DFT results

| Compound | Case | Method | Remark | Shortest Mg-Mg distance within the cluster [Å] | Shortest distance to a surface O atom [Å] | Net Bader charge on the cluster [e] | Net Hirshfeld spin moment on the cluster [μB] | Adhesion energy against the free cluster frozen in this shape (positive if bound) [eV] |
|---|---|---|---|---|---|---|---|---|
| Mg_n (n = 3) on O-precovered Ru(0001) (¼ ML O in hcp hollows, 2×2 periodicity) | energetically best arrangement flat on the substrate | r2SCAN+rVV10 | the slab's magnetism may be an artefact | 2.93 | 1.95 | 3.92 | 0.0 | 7.29 |
| Mg_4 on clean rutile TiO2(110) | energetically best arrangement flat on the substrate | r2SCAN+rVV10 | depends on the slab's thickness | 3.08 | 2.01 | 4.82 | 0.8 | 8.90 |